Calculated properties

When v_Nb⁰ (site 3 of 7) in orthorhombic TaNb₁₅ [No. 65] (supercell of 32 atoms, under niobium-rich conditions) is calculated with r²SCAN+rVV10, the defect formation enthalpy ΔHf is 3.09 eV.
We ran r²SCAN0 on monoclinic Ca₂ZnCdAsP [No. 6] and found that its computed band gap Eg is 2.00 eV.
When the (010) surface of SrLaCuTe3 [P21/m] (8.7 Å film) is calculated with DFT (PBEsol), the VBM depth below vacuum is 4.69 eV.
We ran DFT (r2SCAN) on trigonal Ti₆Pb₂O(101̄0) surface [No. 164] (5.1 Å thick) and found that its work function φ is 4.02 eV.
We ran DFT (LDA) on the (100) surface of NbCu2 [I4/mmm] (6.8 Å film) and found that its work function φ is 4.60 eV.
We ran TM on monoclinic CaMnF₆ [No. 12] and found that its magnetization M is 0.38 μB per atom.
We ran optB88-vdW on a freestanding sheet of monoclinic RhTeCl [No. 12] (2 monolayers) and found that its VBM depth below vacuum is 5.41 eV.
When monoclinic Au₃Ag₇(110) surface [No. 12] (7.8 Å thick) is calculated with r²SCAN+SOC (remark: doubtful: it includes the strain energy of another functional's geometry), the surface energy per unit area is 1.11 J m-2.